r²SCAN+rVV10 gives the band of the Si-O stretch of OH bonded to Si (mixed with the motion of the slab's own bonds; one mode per cell) at the reacting site before the step O-H* + HfCl4 → O-HfCl3* + HCl on dehydrated a-SiO2 with 1.4 free OH groups per nm² and strained, exposed Si atoms (1.5 nm² cell) (remark: one small patch, and a learned potential made the glass) a weight of the assigned motion in the band of 80 %.
r²SCAN+rVV10 gives the band of the bend of OH bonded to two Zn (mixed with the bend of OH bonded to Ga; the higher in wavenumber of 2 such; one mode per cell) at the reacting site before the step O-H* + O-SiH3* → (O)2SiH2* + H2 (earlier: SiH3(NiPr2) binds at O-H and loses NiPr2 as HNiPr2) on a-InGaZnO4 (6.9 OH/nm²) (1.2 nm² cell) (remark: one small patch, and a learned potential made the glass) a weight of the assigned motion in the band of 63 %.
r²SCAN+rVV10 gives the band of the skeletal bend at C bonded to three Ir and O (mixed with the antisymmetric Ir-C stretch of C bonded to three Ir and O; skeletal bend at Ir bonded to C and 9 Ir; one mode per cell) at the reacting site after the step CoCp(CO)2 → Co(C5H5)(CO)* + CO* on bare Ir(111) (1.0 nm² cell) (remark: the product may have lower forms) a weight of the assigned motion in the band of 38 %.
r²SCAN+rVV10 predicts that the band of the bend of CH bonded to two C and two Mo (mixed with the skeletal bend at CH bonded to two C and two Mo; bend of CH bonded to two C and Mo; the 5th highest in wavenumber of 5 such; one mode per cell) at the reacting site after the step C5H5* → C5H4* + H* (earlier: Cp is adsorbed alone) on bare Mo(110) (1.1 nm² cell) (remark: the product may have lower forms) has a weight of the assigned motion in the band of 40 %.
r²SCAN+rVV10 predicts that the band of the rock of CH3 bonded to C (2 modes per cell) at the reacting site before the step Et* → CH2=CH2* + H* (earlier: Et is adsorbed alone) on bare Ru(0001) (1.0 nm² cell) has a weight of the assigned motion in the band of 69 %.
r²SCAN+rVV10 gives the band of the bend of GeH bonded to B, Ge and two Si (mixed with the Ge-B stretch of BH2 bonded to two Ge; 2 modes per cell) at the reacting site after the step BH3(g) + H* → BH2* + H2(g) (at a surface Ge atom next to Ge) on H-covered Si(001)-2×1 (2.4 nm² cell) (remark: the product may have lower forms) a weight of the assigned motion in the band of 69 %.
r²SCAN+rVV10 gives the band of the bend of NH bonded to two Si (mixed with the antisymmetric Si-N stretch of NH bonded to two Si; the higher in wavenumber of 2 such; one mode per cell) at the reacting site after the step N-H* + MoF6 → N-MoF5* + HF on β-Si3N4(0001) with surface densities of 6.0 nm⁻² for NH2 and 6.0 nm⁻² for NH (1.5 nm² cell) (remark: other bonds also changed, which the equation doesn't show; the product may have lower forms) a weight of the assigned motion in the band of 78 %.